First-principles data

DD-RSH-CAM predicts that CaAl2Ge2O8 [P-3] (lattice parameters set to SrAl2Ge2O8 values) has a computed energy band gap of 8.1 eV.